First-principles data

compound	space group	case	theory	remark	result
monoclinic SnZr2Hf2S10	C2/m	two-dimensional (2D) nanosheet, 2 monolayers	r²SCAN	-	calculated min. direct gap 1.692 eV
In3Ga3STe5	Cm	sheet, 1 layer	HISS	-	calculated min. direct gap 2.106 eV; directional harmonic mean hole mass ⟨1/mh*⟩⁻¹ 0.447 m₀
Li4BaAs2	R-3m	(10-11) surface, 11.4 Å film	r²SCAN	-	calculated min. direct gap 1.603 eV
(010) orthorhombic ordered Hg0.5Zn0.5S surface	Pmc21	film thickness 6.9 Å	GW (G0W0@PBE)	-	calculated min. direct gap 2.792 eV
K4MgCdSn2	P-6m2	(11-20) surface, 7.8 Å film	HSE12s	doubtful: the gap is so narrow that the bands may be crossed or inverted	calculated min. direct gap 0.069 eV
tetragonal Rb2GeBr2I2	I4/mmm	-	r²SCAN+SOC	-	calculated min. direct gap 1.315 eV
Y2ScInN4	Pmm2	(110) surface, 8.4 Å film	HSE	-	calculated min. direct gap 1.087 eV
HgZn2S3	P21	-	HSE	-	calculated min. direct gap 1.834 eV